First-principles data

* Al7 Ga1 O44 Te16 in P1, No. 1: r2SCANh computed band gap with spin-orbit coupling 3.97 eV, density 5.11 g/cm³, energy above competing phases 1 meV/atom
* Hf8Sn7O28(CO4) in Fmmm: r2SCANh computed band gap with spin-orbit coupling 3.55 eV, density 8.00 g/cm³, energy above competing phases 239 meV/atom